When the etch step (*N)3Si(NH2) + HF(g) → (*N)3SiF + NH3(g) (HF replacing NH2, with a neighbouring group of the surface as the proton's relay) on amorphous Si3N4 with 4.3 NH2 and 4.3 NH per nm² (at the Si that starts bonded to N at 1.73, N at 1.73, N at 1.79 and N at 1.79 Å, whose 1.73 Å bond breaks, 1.16 nm² cell) is calculated with HSE06-D3(BJ)//r2SCAN+rVV10 (remark: not checked against measurements; one patch of a glass that a learned potential made; one site of one small amorphous model; the surface is metastable, as it has a lower form), the initial-state adsorption energy E_ad (negative for binding) is -0.94 eV.